formula, space group, case, theory, remark, result
Au3CdPb, P3m1, -, PET-OMAD-S (machine-learned potential), -, lowest optical phonon at the zone centre (negative if imaginary) 44.69 cm⁻¹
Hg2SeTe, "P3m1, #156", on the lattice of Cd2SeTe, GGA-PBEsol, -, lowest optical phonon at the zone centre (negative if imaginary) 28.39 cm⁻¹
L10 FePt, -, -, optB88-vdW, -, lowest optical phonon at the zone centre (negative if imaginary) 153.2 cm⁻¹
In2SeS, P63mc, at 1 GPa, PBE+D3(BJ), -, lowest optical phonon at the zone centre (negative if imaginary) 24.05 cm⁻¹
LiAuS, "P63/mmc, #194", -, PBE+D3(BJ), doubtful: it relaxed to a cell whose proportions differ from the given one's by over 8%, lowest optical phonon at the zone centre (negative if imaginary) -99.69 cm⁻¹
CuAl3, "Pm-3m, #221", -, MACE-MPA-0 (machine-learned potential), -, lowest optical phonon at the zone centre (negative if imaginary) 101.2 cm⁻¹
VS2, "P-3m1, #164", on the lattice of HfS2, DFT-LDA, -, lowest optical phonon at the zone centre (negative if imaginary) -187.5 cm⁻¹
Al2TeSe, "R3m, #160", on the lattice of Ga2TeSe, PBE+D3(BJ), -, lowest optical phonon at the zone centre (negative if imaginary) 55.79 cm⁻¹
spinel CdGa2O4, Fd-3m, -, GGA-PBEsol, -, lowest optical phonon at the zone centre (negative if imaginary) 129.6 cm⁻¹
B2 CoGa, "Pm-3m, #221", -0.8% uniaxial strain along [111], GGA-PBE, -, lowest optical phonon at the zone centre (negative if imaginary) 227.6 cm⁻¹
K2BiNbO6, "Pmm2, #25", -, GGA-PBEsol, -, lowest optical phonon at the zone centre (negative if imaginary) -169.4 cm⁻¹
SiGe, P-3m1, -3% uniaxial strain along [0001], GFN1-xTB (tight binding), -, lowest optical phonon at the zone centre (negative if imaginary) 47.37 cm⁻¹
LuTaO4, "Cmmm, #65", -, SevenNet-l3i5 (machine-learned potential), -, lowest optical phonon at the zone centre (negative if imaginary) -92.94 cm⁻¹
ScGaN2, R-3m, -, r²SCAN, -, lowest optical phonon at the zone centre (negative if imaginary) 138.2 cm⁻¹; mean electronic relative permittivity 8.047; long-wavelength refractive index (mean over directions) 2.837; birefringence (extraordinary less ordinary index) -0.060
Mg2HgSeTe2, "I-4m2, #119", +1.2% biaxial strain in the (001) plane, GGA-PBEsol, -, lowest optical phonon at the zone centre (negative if imaginary) 29.98 cm⁻¹
MoAl2, Fm-3m, -, DFT-LDA, doubtful, lowest optical phonon at the zone centre (negative if imaginary) 255.1 cm⁻¹
AsSbSTe2, "R3m, #160", at 1 GPa, PBE+D3(BJ), -, lowest optical phonon at the zone centre (negative if imaginary) 50.81 cm⁻¹
MgZnO2, P3m1, -, rigid-ion Morse (force field), -, lowest optical phonon at the zone centre (negative if imaginary) 135.8 cm⁻¹
trigonal Se, -, -, MACE-MPA-0+D3(BJ) (machine-learned potential), doubtful: it relaxed to a cell whose proportions differ from the given one's by over 8%, lowest optical phonon at the zone centre (negative if imaginary) 84.08 cm⁻¹
AlIn5SbAs5, "Pm, #6", -, MACE-MPA-0 (machine-learned potential), -, lowest optical phonon at the zone centre (negative if imaginary) 38.88 cm⁻¹
AsAlNSb, "P3m1, #156", -, GGA-PBE, -, lowest optical phonon at the zone centre (negative if imaginary) -130.3 cm⁻¹
MoS2, -, "sheet, -1.2% biaxial strain in its plane", r²SCAN, -, lowest optical phonon at the zone centre (negative if imaginary) 287.1 cm⁻¹
RuCo3Si8, "Cmmm, #65", -, PET-OMat-S (machine-learned potential), -, lowest optical phonon at the zone centre (negative if imaginary) 80.21 cm⁻¹
CuAlTe2, P3m1, -2% biaxial strain in the (0001) plane, GGA-PBEsol, -, lowest optical phonon at the zone centre (negative if imaginary) 34.02 cm⁻¹
WMoO4, "P-6m2, #187", +1% uniaxial strain along [1-100], PET-MAD-S 1.6+D3(BJ) (machine-learned potential), -, lowest optical phonon at the zone centre (negative if imaginary) 23.24 cm⁻¹
Ba2YNbO6, Fm-3m, +1.8% shear strain between [110] and [001], PET-OMAD-S (machine-learned potential), -, lowest optical phonon at the zone centre (negative if imaginary) -93.75 cm⁻¹
WMoS2Te2, "P-6m2, #187", -, rVV10, -, lowest optical phonon at the zone centre (negative if imaginary) 26.97 cm⁻¹
In4P3As, "Amm2, #38", -, PET-OMat-S (machine-learned potential), -, lowest optical phonon at the zone centre (negative if imaginary) 45.46 cm⁻¹
InGaAl2P4, P3m1, "+3% biaxial strain in the (0001) plane, other dimensions held", GFN1-xTB (tight binding), -, lowest optical phonon at the zone centre (negative if imaginary) 51.08 cm⁻¹
ThPt2Si2, "I4/mmm, #139", -, GGA-PBEsol, -, lowest optical phonon at the zone centre (negative if imaginary) 42.74 cm⁻¹
RuCuAl, "F-43m, #216", +1.5% biaxial strain in the (111) plane, PET-MAD-S 1.6 (machine-learned potential), -, lowest optical phonon at the zone centre (negative if imaginary) 204.2 cm⁻¹
Mo3Al, "Fm-3m, #225", -, EAM (force field), -, lowest optical phonon at the zone centre (negative if imaginary) 182.0 cm⁻¹